DFT results

LAK on r2SCAN geometries predicts that an In atom (bonded to 6 O at 2.05 to 2.34 Å) in non-crystalline In–Ga–Zn oxide with [In]:[Ga]:[Zn] = 3:1:1 (quenched, defect-free, sample ID 7) (remark: such values missed their lab check, which had only other elements; a learned potential made the glass) has a quadrupole coupling C_Q of ¹¹⁵In of -295 MHz.